Relaxed structures from a DFT study of interstitial H near the interface of amorphous HfO2 on amorphous Al2O3

They can include metastable forms and reference structures, such as a clean host or a free molecule. Learned potentials proposed many of the starting structures, and made any amorphous part.

A periodic cell (Al52HHf40O158, net moment 1 μB), relaxed in r2SCAN:
251
Lattice="11 0 0 0 11 0 0 0 23.3476" pbc="T T T"
Al 3.313 7.171 0.017
O 0.757 4.528 0.155
Hf 0.05 6.566 0.257
Hf 1.198 9.513 0.338
O 2.423 0.18 0.531
Hf 4.697 2.313 0.451
O 9.672 3.092 0.515
O 3.761 5.462 0.528
O 7.109 7.26 0.645
Hf 8.171 1.856 0.816
Hf 4.513 10.001 0.972
Hf 8.056 8.951 1.087
O 1.746 7.618 1.167
O 10.04 8.233 1.156
O 4.422 7.836 1.329
O 8.592 10.991 1.475
O 7.478 4.974 1.593
O 0.991 1.948 1.683
O 6.309 9.835 1.807
Hf 5.358 5.835 1.855
O 4.4 1.164 2.017
O 5.063 3.771 1.966
O 10.186 5.647 2.02
Hf 0.07 3.779 2.157
O 0.872 9.874 2.347
O 7.053 1.771 2.621
O 3.429 9.941 2.649
Hf 2.343 0.731 2.759
O 1.643 4.42 3.048
Hf 2.886 8.002 3.068
Hf 10.652 8.355 3.15
O 8.432 9.041 3.171
Hf 8.428 5.264 3.335
O 3.898 6.286 3.325
Hf 7.376 10.899 3.375
O 9.538 3.479 3.532
O 6.591 6.463 3.496
Hf 5.279 2.636 3.668
O 1.165 7.195 3.694
O 3.469 1.833 4.142
O 9.406 6.965 4.181
O 7.081 3.973 4.346
O 1.245 0.865 4.443
O 8.953 0.566 4.493
O 4.497 4.229 4.618
Hf 2.593 5.165 4.612
Hf 7.445 7.935 4.734
O 6.346 9.755 4.731
O 3.192 8.535 4.955
O 10.753 9.169 4.977
Hf 8.376 2.516 5.058
O 6.437 1.562 5.155
Hf 10.754 0.114 5.487
O 1.889 3.516 5.569
Hf 5.696 5.557 5.647
O 7.727 6.055 5.765
O 5.739 7.588 5.862
O 1.292 6.053 6.035
Hf 4.619 9.281 6.022
O 4.162 0.264 6.078
Hf 2.614 1.631 6.099
O 10.022 5.073 6.118
Hf 10.492 7.175 6.081
O 10.274 2.096 6.191
O 8.569 8.601 6.223
O 3.787 5.878 6.456
O 1.404 0.02 6.827
O 8.075 3.171 6.918
O 4.321 2.813 7.005
Hf 0.605 4.117 7.004
Hf 5.634 1.237 7.187
O 0.882 8.212 7.304
O 9.885 10.627 7.411
O 7.709 0.82 7.508
O 6.248 5.006 7.526
Hf 8.397 5.106 7.492
Hf 2.512 6.958 7.644
Hf 7.905 9.832 7.577
O 5.862 10.11 7.685
O 1.584 2.424 7.833
O 3.675 8.693 7.834
O 9.575 6.908 7.859
Hf 9.401 1.8 8.091
O 10.044 3.809 8.427
O 1.487 5.316 8.381
Hf 0.63 9.938 8.357
Hf 4.854 4.026 8.63
O 3.853 0.776 8.659
O 5.983 2.356 8.93
O 4.104 5.902 9.301
O 10.981 0.821 9.367
O 8.37 9.232 9.363
Hf 4.269 9.911 9.415
O 8.341 5.477 9.547
Hf 2.209 1.652 9.603
O 3.152 3.518 9.682
O 2.109 10.333 9.746
O 2.153 7.305 9.883
Hf 9.405 7.326 9.862
O 10.955 8.694 9.91
O 8.825 2.181 9.995
O 5.788 8.443 10.006
Hf 2.153 5.244 10.278
O 5.841 10.936 10.42
Hf 9.544 4.051 10.531
O 0.743 3.818 10.567
O 5.589 3.98 10.809
Hf 5.608 1.888 10.882
Hf 4.561 7.109 10.866
O 10.492 6.056 11.017
Hf 7.239 9.602 11.063
O 3.718 1.512 11.24
O 3.619 8.916 11.211
Hf 10.199 0.827 11.287
Hf 1.503 8.856 11.322
O 8.365 7.868 11.496
O 1.284 1.464 11.577
O 8.262 0.249 11.766
O 3.177 5.971 11.985
O 6.143 6.474 12.029
O 10.14 2.68 12.11
O 8.218 4.425 12.079
Al 6.481 4.724 12.096
O 10.996 10.11 12.102
Al 0.843 3.179 12.221
Al 2.745 1.227 12.722
O 6.5 2.058 12.695
Al 10.713 6.282 12.775
O 1.096 7.447 12.826
Al 7.478 7.32 12.973
O 6.807 9.081 12.986
O 0.586 4.771 13.113
O 2.131 10.503 13.239
Al 8.147 1.312 13.324
O 2.214 2.923 13.37
O 4.273 0.648 13.623
O 9.038 6.34 13.578
Al 2.759 6.634 13.62
O 9.842 0.722 13.691
O 6.524 4.542 13.892
Al 0.348 10.66 13.875
Al 8.323 4.519 14.003
O 3.512 8.244 14.003
Al 5.673 1.503 14.191
O 8.632 2.789 14.312
Al 3.586 10.048 14.257
O 4.409 5.947 14.381
O 7.058 0.426 14.515
Al 1.471 4.123 14.649
O 6.755 7.332 14.742
Al 6.848 9.664 14.665
O 0.869 1.198 14.912
Al 10.223 2.106 14.928
Al 4.887 7.563 15.001
Al 5.269 4.581 15.145
O 1.967 5.841 15.062
O 10.843 9.625 15.216
O 5.186 9.502 15.308
O 10.829 3.798 15.37
O 5.33 2.663 15.469
H 3.596 3.957 15.552
O 8.245 9.163 15.629
O 8.421 5.186 15.805
O 3.129 10.851 15.79
Al 8.215 7.284 15.877
O 2.361 3.211 16.002
Al 2.181 1.32 16.057
O 9.986 7.062 16.21
O 9.674 1.208 16.347
Al 10.249 5.181 16.449
Al 9.318 10.412 16.371
Al 0.057 8.443 16.507
O 4.268 7.299 16.658
Al 2.316 6.268 16.81
O 5.84 4.892 16.882
Al 4.344 10.289 17.031
Al 5.56 2.328 17.232
O 1.626 7.92 17.158
Al 7.611 4.685 17.34
O 0.751 5.499 17.346
O 7.276 2.856 17.437
O 5.376 0.646 17.541
O 7.352 7.147 17.468
Al 8.558 1.665 17.597
O 10.351 9.685 17.64
O 8.02 10.995 17.613
O 2.505 1.562 17.749
Al 2.542 3.394 17.827
Al 5.597 7.574 17.785
O 3.192 5.161 17.929
O 9.607 4.4 17.962
O 5.486 9.277 18.013
O 2.937 10.082 18.2
O 4.422 3.144 18.422
Al 4.912 4.957 18.464
Al 6.769 10.332 18.64
Al 2.107 8.661 18.693
O 1.157 3.537 18.959
Al 0.166 5.048 19.025
O 7.62 5.151 19.082
O 9.184 2.06 19.167
O 5.309 6.57 19.169
Al 10.687 10.374 19.244
Al 2.688 0.512 19.263
Al 7.995 7.023 19.26
O 0.856 0.636 19.547
O 9.712 6.943 19.512
O 7.597 8.919 19.464
Al 8.821 3.861 19.596
O 0.687 9.001 19.695
O 3.066 7.929 19.942
O 1.111 6.27 19.961
O 6.705 0.452 20.113
Al 0.982 2.301 20.208
O 2.744 2.004 20.291
O 5.353 4.441 20.28
Al 3.975 3.219 20.413
O 9.454 10.78 20.409
Al 8.274 1.286 20.541
Al -0.001 7.572 20.47
O 3.788 10.66 20.537
O 10.267 4.259 20.558
Al 2.69 6.322 20.776
O 7.834 3.051 20.855
Al 5.734 6.112 20.976
O 7.256 7.033 20.987
O 2.978 4.545 21.124
Al 3.986 8.901 21.143
Al 7.244 8.777 21.179
Al 5.288 0.329 21.272
O 5.066 2.26 21.44
Al 6.39 3.507 21.649
O 5.658 9.403 21.566
O 4.33 6.981 21.716
O 0.477 2.427 21.918
O 0.072 8.109 22.181
Al 9.541 10.64 22.156
O 8.484 1.033 22.32
Al 10.378 3.892 22.359
O 6.413 5.124 22.401
O 1.942 6.366 22.425
O 8.377 9.326 22.439
O 9.444 5.563 22.731
O 3.119 8.982 22.777
Al 2.507 4.582 22.903
O 0.08 10.973 22.9
O 5.178 0.42 23.052
O 2.829 2.819 23.235
Al 1.35 1.569 23.29
O 6.628 2.752 23.308
Al 7.781 5.744 23.344

A periodic cell (Al52HHf40O158, charge +1), relaxed in r2SCAN:
251
Lattice="11 0 0 0 11 0 0 0 23.3476" pbc="T T T"
Al 3.318 7.176 0.042
O 0.766 4.526 0.161
Hf 0.054 6.566 0.261
Hf 1.208 9.519 0.358
O 2.432 0.18 0.543
Hf 4.708 2.286 0.458
O 9.684 3.081 0.519
O 3.762 5.467 0.547
O 7.136 7.283 0.589
Hf 8.183 1.846 0.825
Hf 4.526 10 1.005
Hf 8.079 8.954 1.109
O 1.754 7.624 1.177
O 10.064 8.24 1.163
O 4.435 7.836 1.349
O 8.609 10.988 1.476
O 7.473 4.994 1.589
O 1.002 1.953 1.687
O 6.326 9.832 1.823
Hf 5.357 5.817 1.868
O 4.42 1.137 2.021
O 5.063 3.754 1.961
O 10.187 5.647 2.016
Hf 0.077 3.78 2.164
O 0.875 9.889 2.356
O 7.068 1.772 2.625
O 3.43 9.938 2.675
Hf 2.346 0.73 2.771
O 1.649 4.425 3.051
Hf 2.9 7.998 3.091
Hf 10.664 8.359 3.162
O 8.448 9.048 3.185
Hf 8.434 5.275 3.336
O 3.911 6.281 3.341
Hf 7.381 10.903 3.392
O 9.543 3.489 3.535
O 6.6 6.477 3.491
Hf 5.288 2.634 3.674
O 1.174 7.196 3.705
O 3.478 1.831 4.143
O 9.42 6.971 4.184
O 7.082 3.976 4.339
O 8.964 0.569 4.493
O 1.253 0.869 4.452
O 4.504 4.226 4.617
Hf 2.6 5.159 4.617
Hf 7.457 7.939 4.743
O 6.353 9.759 4.745
O 3.203 8.518 4.981
O 10.769 9.17 4.991
Hf 8.384 2.521 5.052
O 6.447 1.558 5.15
Hf 10.76 0.119 5.491
O 1.891 3.516 5.573
Hf 5.707 5.558 5.637
O 7.74 6.052 5.749
O 5.75 7.588 5.872
O 1.317 6.058 6.048
Hf 4.63 9.283 6.036
O 4.165 0.264 6.091
Hf 2.619 1.635 6.105
O 10.042 5.092 6.124
Hf 10.516 7.187 6.09
O 10.282 2.1 6.187
O 8.575 8.611 6.231
O 3.805 5.859 6.474
O 1.409 0.03 6.838
O 8.087 3.181 6.909
O 4.323 2.815 6.996
Hf 0.62 4.135 7.013
Hf 5.642 1.244 7.184
O 0.906 8.212 7.319
O 9.891 10.633 7.414
O 7.717 0.828 7.492
O 6.263 5.011 7.516
Hf 8.408 5.118 7.482
Hf 7.91 9.842 7.585
Hf 2.545 6.957 7.65
O 5.867 10.125 7.702
O 1.589 2.438 7.845
O 9.578 6.93 7.861
O 3.687 8.7 7.852
Hf 9.409 1.806 8.077
O 10.051 3.819 8.418
O 1.485 5.343 8.404
Hf 0.633 9.94 8.358
Hf 4.859 4.039 8.606
O 3.85 0.8 8.684
O 5.98 2.366 8.922
O 4.1 5.906 9.295
O 10.978 0.83 9.371
O 8.376 9.271 9.385
Hf 4.266 9.937 9.427
O 8.344 5.492 9.536
Hf 2.196 1.658 9.613
O 3.172 3.51 9.699
O 2.103 10.346 9.755
O 2.22 7.318 9.947
Hf 9.4 7.347 9.862
O 10.973 8.686 9.911
O 8.829 2.19 9.981
O 5.776 8.461 10.024
Hf 2.176 5.236 10.285
O 5.827 10.958 10.44
Hf 9.554 4.067 10.501
O 0.75 3.821 10.563
O 5.604 4.005 10.78
Hf 5.568 1.915 10.876
Hf 4.513 7.145 10.863
O 10.495 6.072 11.003
Hf 7.224 9.619 11.073
O 3.623 8.965 11.245
Hf 10.155 0.845 11.272
O 3.696 1.5 11.289
Hf 1.504 8.893 11.336
O 8.343 7.878 11.499
O 1.247 1.465 11.597
O 8.212 0.298 11.779
O 8.236 4.453 12.04
Al 6.504 4.773 12.037
O 3.187 5.938 12.021
O 6.109 6.511 12.037
O 10.114 2.69 12.101
O 10.935 10.11 12.091
Al 0.81 3.183 12.209
Al 2.689 1.23 12.744
O 6.415 2.092 12.719
Al 10.699 6.31 12.755
O 1.097 7.452 12.836
Al 7.454 7.344 12.983
O 6.815 9.109 13.019
O 0.516 4.773 13.119
O 2.096 10.453 13.183
Al 8.094 1.358 13.325
O 2.182 2.958 13.359
O 9.038 6.365 13.569
Al 2.726 6.627 13.62
O 9.792 0.726 13.704
O 4.141 0.71 13.776
O 6.588 4.611 13.836
Al 0.291 10.642 13.839
Al 8.371 4.562 13.945
O 3.524 8.2 13.987
Al 5.578 1.578 14.227
Al 3.526 10 14.239
O 8.639 2.832 14.298
O 6.992 0.52 14.546
O 4.351 5.901 14.518
Al 1.439 4.136 14.601
Al 6.821 9.755 14.671
O 6.731 7.279 14.758
O 0.863 1.181 14.872
Al 10.205 2.099 14.919
Al 4.883 7.571 15.027
Al 5.45 4.723 15.131
O 1.926 5.828 15.062
O 10.811 9.632 15.214
O 5.164 9.508 15.278
O 5.117 2.92 15.369
O 10.882 3.753 15.42
H 3.435 3.152 15.574
O 8.209 9.182 15.609
O 8.432 5.19 15.786
O 2.939 10.592 15.804
O 2.507 3.188 15.918
Al 8.204 7.301 15.88
Al 2.106 1.102 16.079
O 9.979 7.074 16.21
O 9.655 1.201 16.338
Al 9.318 10.405 16.345
Al 10.239 5.175 16.442
Al 0.055 8.45 16.507
O 4.323 7.417 16.707
Al 2.25 6.255 16.809
O 5.883 4.924 16.888
Al 4.347 10.238 16.966
O 5.168 0.768 17.052
Al 5.504 2.412 17.129
O 1.626 7.922 17.157
O 7.237 2.834 17.325
Al 7.662 4.648 17.333
O 0.717 5.504 17.358
O 7.386 7.188 17.5
Al 8.508 1.646 17.566
O 10.347 9.701 17.636
O 7.996 10.972 17.603
O 2.414 1.55 17.715
Al 2.553 3.371 17.849
O 3.205 5.154 17.846
Al 5.645 7.651 17.831
O 9.569 4.365 17.927
O 5.579 9.386 18.044
O 2.986 10.082 18.23
O 4.41 3.155 18.38
Al 4.918 4.991 18.449
Al 2.131 8.66 18.692
Al 6.962 10.203 18.758
O 1.148 3.56 18.939
Al 0.139 5.087 19.049
O 9.126 2.054 19.133
O 7.62 5.116 19.073
O 5.324 6.595 19.177
Al 10.698 10.379 19.247
Al 2.687 0.507 19.275
Al 8.048 6.947 19.277
O 9.782 6.806 19.493
O 7.74 8.833 19.547
O 0.863 0.639 19.572
Al 8.826 3.836 19.598
O 0.682 8.985 19.67
O 1.158 6.262 19.962
O 3.077 7.939 19.957
O 6.718 0.44 20.077
O 2.757 2.037 20.228
Al 0.985 2.328 20.205
O 5.357 4.439 20.252
Al 3.99 3.231 20.43
O 9.457 10.793 20.4
Al 8.276 1.289 20.546
O 10.281 4.217 20.55
Al 0.029 7.549 20.466
O 3.78 10.676 20.568
Al 2.715 6.332 20.807
O 7.846 3.049 20.871
Al 5.732 6.093 20.986
O 7.292 6.957 21.002
O 2.997 4.548 21.141
Al 3.995 8.908 21.157
Al 5.307 0.311 21.265
Al 7.28 8.69 21.252
O 5.083 2.246 21.426
O 5.693 9.381 21.496
Al 6.401 3.49 21.667
O 4.342 6.977 21.728
O 0.502 2.428 21.92
O 0.065 8.089 22.167
Al 9.553 10.641 22.154
O 8.483 1.023 22.318
Al 10.389 3.884 22.37
O 6.392 5.101 22.412
O 1.952 6.369 22.441
O 8.407 9.319 22.455
O 9.452 5.546 22.723
O 3.142 8.982 22.793
Al 2.517 4.581 22.922
O 0.094 10.968 22.892
O 5.194 0.388 23.043
O 2.847 2.812 23.232
Al 1.362 1.568 23.299
O 6.633 2.73 23.314
Al 7.781 5.742 23.33

A periodic cell (Al52HHf40O158, charge +1), relaxed in r2SCAN:
251
Lattice="11 0 0 0 11 0 0 0 23.3476" pbc="T T T"
Al 7.797 5.732 -0.001
Al 3.317 7.166 0.021
O 0.772 4.52 0.157
Hf 0.059 6.557 0.258
Hf 1.207 9.506 0.336
O 2.436 0.172 0.533
Hf 4.709 2.303 0.452
O 9.687 3.079 0.515
O 3.769 5.459 0.528
O 7.117 7.249 0.645
Hf 8.184 1.845 0.817
Hf 4.519 9.995 0.976
Hf 8.063 8.941 1.085
O 1.753 7.61 1.167
O 10.047 8.226 1.153
O 4.428 7.834 1.329
O 8.6 10.981 1.478
O 7.488 4.966 1.594
O 1.005 1.944 1.676
O 6.316 9.827 1.807
Hf 5.369 5.833 1.851
O 4.413 1.157 2.02
O 5.071 3.767 1.963
O 10.193 5.638 2.016
Hf 0.078 3.768 2.156
O 0.884 9.868 2.345
O 7.067 1.77 2.627
O 3.441 9.938 2.661
Hf 2.354 0.729 2.754
O 1.652 4.416 3.043
Hf 2.891 8.002 3.072
Hf 10.658 8.357 3.143
O 8.44 9.036 3.17
Hf 8.438 5.261 3.332
O 3.907 6.288 3.326
Hf 7.381 10.893 3.366
O 9.543 3.474 3.53
O 6.597 6.461 3.495
Hf 5.287 2.638 3.665
O 1.167 7.194 3.699
O 3.478 1.833 4.141
O 9.415 6.965 4.177
O 7.083 3.973 4.344
O 1.249 0.874 4.432
O 8.954 0.565 4.489
O 4.499 4.229 4.619
Hf 2.6 5.164 4.599
Hf 7.452 7.934 4.73
O 6.354 9.757 4.737
Hf 8.377 2.515 5.048
O 3.195 8.52 4.969
O 10.758 9.173 4.973
O 6.438 1.567 5.163
Hf 10.755 0.122 5.464
O 1.893 3.519 5.564
Hf 5.701 5.558 5.639
O 7.735 6.053 5.757
O 5.745 7.588 5.863
O 1.306 6.054 6.036
Hf 4.627 9.283 6.017
O 4.165 0.265 6.086
Hf 2.62 1.639 6.088
O 10.034 5.072 6.105
Hf 10.506 7.176 6.062
O 10.28 2.094 6.187
O 8.575 8.6 6.221
O 3.798 5.873 6.473
O 1.409 0.033 6.815
O 8.085 3.168 6.914
O 4.326 2.817 7.01
Hf 0.618 4.129 6.998
Hf 5.639 1.243 7.181
O 0.893 8.219 7.292
O 9.884 10.633 7.4
O 7.711 0.821 7.513
O 6.257 5.008 7.521
Hf 8.404 5.106 7.473
Hf 2.524 6.969 7.626
Hf 7.903 9.833 7.567
O 5.863 10.11 7.695
O 1.595 2.437 7.834
O 9.589 6.906 7.845
O 3.683 8.697 7.84
Hf 9.409 1.799 8.075
Hf 0.624 9.951 8.32
O 10.056 3.81 8.415
O 1.489 5.341 8.39
Hf 4.872 4.03 8.627
O 3.857 0.782 8.675
O 5.989 2.357 8.932
O 4.117 5.893 9.35
O 10.988 0.831 9.364
O 8.361 9.222 9.357
Hf 4.28 9.92 9.412
O 8.348 5.479 9.531
Hf 2.211 1.665 9.6
O 3.168 3.518 9.694
O 2.1 10.338 9.736
Hf 9.4 7.332 9.833
O 2.196 7.325 9.92
O 10.956 8.699 9.879
O 8.855 2.182 10.002
O 5.779 8.437 10.04
Hf 2.172 5.25 10.265
O 5.856 10.932 10.421
Hf 9.571 4.06 10.496
O 0.764 3.826 10.56
O 5.607 3.97 10.813
Hf 5.602 1.882 10.881
Hf 4.524 7.139 10.898
O 10.499 6.057 10.984
Hf 7.25 9.6 11.064
O 3.615 8.96 11.242
Hf 10.189 0.877 11.283
O 3.718 1.492 11.252
Hf 1.489 8.948 11.262
O 8.356 7.84 11.489
O 1.282 1.474 11.585
O 8.253 0.261 11.773
O 8.259 4.439 12.046
O 10.167 2.728 12.131
Al 6.521 4.724 12.066
O 3.124 6.014 12.056
O 6.1 6.461 12.075
O 10.977 10.144 12.073
Al 0.866 3.215 12.22
Al 2.731 1.216 12.725
O 6.476 2.047 12.715
Al 10.637 6.288 12.731
O 0.932 7.547 12.833
Al 7.46 7.31 12.968
O 6.822 9.066 12.995
O 0.645 4.857 13.122
O 2.127 10.436 13.212
Al 8.128 1.295 13.34
O 2.236 2.945 13.347
Al 2.401 6.777 13.486
O 9.021 6.33 13.579
O 4.233 0.64 13.659
O 9.83 0.712 13.693
O 6.625 4.526 13.858
Al 0.336 10.647 13.857
Al 8.406 4.504 13.963
O 3.489 8.11 14.014
Al 5.641 1.49 14.198
O 8.642 2.774 14.313
Al 3.571 9.997 14.255
O 7.029 0.422 14.538
O 4.541 5.682 14.631
Al 1.537 4.07 14.668
O 6.727 7.271 14.744
Al 6.836 9.66 14.665
O 0.899 1.19 14.863
Al 10.241 2.088 14.912
H 3.611 5.554 14.938
O 2.126 5.828 15.043
Al 4.893 7.517 15.016
Al 5.613 4.442 15.249
O 5.157 9.442 15.25
O 10.836 9.615 15.211
O 10.852 3.8 15.328
O 5.313 2.684 15.486
O 8.23 9.137 15.62
O 8.431 5.161 15.803
O 3.103 10.799 15.786
Al 8.215 7.258 15.876
Al 2.21 1.333 16.033
O 2.436 3.192 15.974
O 10 7.045 16.187
O 9.705 1.192 16.342
Al 10.268 5.168 16.428
Al 9.322 10.393 16.359
Al 0.055 8.437 16.513
O 4.266 7.27 16.665
Al 2.344 6.282 16.863
O 5.925 4.85 16.955
Al 4.318 10.277 17.041
O 1.631 7.919 17.162
Al 5.58 2.302 17.27
O 0.779 5.487 17.307
O 7.306 2.824 17.427
Al 7.707 4.656 17.395
O 5.382 0.621 17.493
O 7.369 7.121 17.473
Al 8.591 1.641 17.599
O 10.348 9.668 17.64
O 8.033 10.979 17.601
O 2.54 1.536 17.735
Al 2.577 3.369 17.778
Al 5.613 7.554 17.794
O 9.622 4.39 17.945
O 3.238 5.137 17.906
O 5.501 9.262 17.973
O 2.94 10.069 18.213
O 4.45 3.121 18.439
Al 4.945 4.93 18.501
Al 6.785 10.308 18.63
Al 2.107 8.656 18.71
O 1.188 3.528 18.921
Al 0.204 5.037 19.01
O 7.665 5.132 19.123
O 9.201 2.052 19.171
O 5.331 6.555 19.177
Al 10.692 10.37 19.242
Al 2.688 0.509 19.266
Al 8.014 7.009 19.275
O 0.856 0.64 19.53
O 9.735 6.93 19.499
O 7.598 8.899 19.459
Al 8.858 3.843 19.631
O 0.691 8.999 19.702
O 1.142 6.273 19.928
O 3.086 7.922 19.938
O 6.711 0.445 20.091
Al 0.988 2.31 20.195
O 2.745 1.996 20.294
O 5.369 4.43 20.291
Al 3.98 3.204 20.424
O 9.456 10.767 20.406
Al 8.283 1.269 20.544
O 10.321 4.244 20.549
Al 0.014 7.559 20.469
O 3.797 10.655 20.533
Al 2.709 6.318 20.78
O 7.863 3.038 20.876
Al 5.75 6.104 20.995
O 7.273 7.024 20.996
O 2.988 4.539 21.12
Al 3.996 8.898 21.145
Al 7.255 8.768 21.181
Al 5.299 0.32 21.27
O 5.085 2.247 21.436
O 5.67 9.399 21.556
Al 6.408 3.495 21.657
O 4.341 6.975 21.719
O 0.49 2.417 21.913
O 0.078 8.094 22.177
Al 9.552 10.627 22.155
O 8.487 1.013 22.322
Al 10.4 3.879 22.365
O 6.426 5.112 22.408
O 1.948 6.359 22.419
O 8.388 9.313 22.438
O 9.458 5.544 22.721
O 3.125 8.974 22.775
Al 2.519 4.575 22.904
O 0.093 10.962 22.892
O 5.186 0.408 23.05
O 2.844 2.811 23.227
Al 1.366 1.562 23.283
O 6.638 2.74 23.312
